A surface O atom (bonded to 3 Mo, and to Ga of the adsorbate; 0.2 Å above the adsorbate-free surface's top heavy atom; one of 2 alike) beside reacted GaMe3 (split into C2H6Ga (on O) and CH3 (on Mo)) on half-monolayer (2×1) phase of O in triply coordinated sites on Mo(110) (surface concentration Γ = 0.89 nm⁻²) was studied in r²SCAN+rVV10 (remark: other products may be lower), where its minimum bond distance r_min(O–Mo) equals 2.08 Å, its longest O–Mo bond length equals 2.18 Å and its surface–adsorbate O–Ga bond length equals 2.02 Å.